Crystal	Symmetry	Case	Functional	Remark	Highest optical phonon frequency at Γ [1/cm]
Ba4BiCl5	Immm	-	PBEsol	without LO-TO splitting	176
Au1 Ba2 P1	Fm$\bar{3}$m	+0.75% biaxial strain in the (111) plane	r²SCAN	without LO-TO splitting	144
ordered Sc$_{0.5}$In$_{0.5}$N	R$\bar{3}$m	-	PET-OMAD-S (machine-learned potential)	without LO-TO splitting	617
TaPt	Cmcm	-	PET-OMat-S (machine-learned potential)	without LO-TO splitting	176